Computed values

Crystal, Theory, Remark, Reaction barrier referenced to the separately adsorbed reactants [eV]
CH₃C(CH₂)C(CH₂)CH₂* + O* → CH₃C(CH)C(CH₂)CH₂* + OH* on Ru(101̄5), rev-vdW-DF2, this method missed its lab check, 1.76
reaction of adsorbed ZnF with adsorbed H to form adsorbed Zn and adsorbed HF on Rh(111), rev-vdW-DF2, "this method missed its lab check; the saddle is only one stage's, and another may be higher; DFT didn't follow the whole path", 0.90
surface reaction MoO₂I₂(ads) + Si(CH₃)₃(ads) → MoO₂I(ads) + SiI(CH₃)₃(ads) on Mo(110), RPBE//rev-vdW-DF2, -, 2.01